DFT results

Calculations on ScTiZr<sub>6</sub>Cu<sub>4</sub> (I4mm, no. 107) (-1.2% biaxial strain in the (001) plane) with DFT-PBEsol yield a density of states N(E) averaged over approximately E<sub>F</sub> ± 0.4 eV of 0.737 states/eV per atom, an E<sub>strain</sub> of 2.042 meV atom⁻¹ and a mean biaxial stress (tension positive) of -1.468 GPa.
Calculations on Ta<sub>2</sub>WSnSe<sub>8</sub> (P3m1, no. 156) with rSCAN yield a density of states N(E) averaged over approximately E<sub>F</sub> ± 0.4 eV of 0.417 states/eV per atom.
Calculations on InGa<sub>5</sub>P<sub>3</sub>Bi<sub>3</sub> (P3m1, no. 156) with r2SCAN+SOC yield a density of states N(E) averaged over approximately E<sub>F</sub> ± 0.4 eV of 0.179 states/eV per atom.
Calculations on ordered BaRh<sub>2</sub>GeAs<sub>0.5</sub>P<sub>0.5</sub> (Amm2, no. 38) with BLYP yield a density of states N(E) averaged over approximately E<sub>F</sub> ± 0.4 eV of 0.496 states/eV per atom.
With DFT-PBEsol, we obtain for HfTiN (Cmmm, no. 65) a density of states N(E) averaged over approximately E<sub>F</sub> ± 0.4 eV of 0.477 states/eV per atom, a maximum zone-centre phonon frequency ω<sub>max</sub> of the modelled cell of 615.2 cm^-1 and an E<sub>mix</sub> (ref. Ti<sub>2</sub>N and Hf<sub>2</sub>N, both P42/mnm) of 8.732 meV atom⁻¹.
With DFT (LDA), we obtain for CaLaRu<sub>4</sub>P<sub>4</sub> (Cmmm, no. 65) a density of states N(E) averaged over approximately E<sub>F</sub> ± 0.4 eV of 0.365 states/eV per atom and an E<sub>mix</sub> (ref. CaRu<sub>2</sub>P<sub>2</sub> and LaRu<sub>2</sub>P<sub>2</sub>, both I4/mmm) of 4.065 meV atom⁻¹.
With vdW-DF-cx, we obtain for V6CN5 (P-3m1) a density of states N(E) averaged over approximately E<sub>F</sub> ± 0.4 eV of 0.780 states/eV per atom.
Calculations on VMnSe<sub>2</sub> (P-4m2, no. 115) with rVV10+SOC yield a density of states N(E) averaged over approximately E<sub>F</sub> ± 0.4 eV of 0.473 states/eV per atom, a largest on-site spin moment of 2.062 Bohr magnetons and a maximum magnitude of the site-projected orbital moment of 0.030 Bohr magnetons.